Computed values

HgCd3Te4 [Amm2] / PBE0 (remark: doubtful: it includes the strain energy of another functional's geometry) / CdTe–HgTe mixing energy (P42/mnm endmembers as reference) 1.087 meV/atom
Hg3CdTe4 [Amm2] / hybrid DFT (HSE06) (remark: doubtful: it includes the strain energy of another functional's geometry) / CdTe–HgTe mixing energy (P42/mnm endmembers as reference) 1.933 meV/atom